- reaction Ru(tmm)(CO)3* → Ru(tmm)(CO)2* + CO* on Ru(10-15) precovered with 8.9 O per nm², 1.69 nm² cell, tmm: trimethylenemethane: optB88-vdW//rev-vdW-DF2 (remark: the same calculation in rev-vdW-DF2 missed its lab check on clean surfaces' barriers; the layer has a lower arrangement that the search missed; the barrier may be far too high, as the path may not begin at the reactant's lowest pose; the layer rearranges into a higher form than its reference, and a lower one may exist; the search may have missed a lower arrangement of the layer; the clean surface's value is doubtful) energy of the transition state less that on the clean surface, both relative to the gas 2.14 eV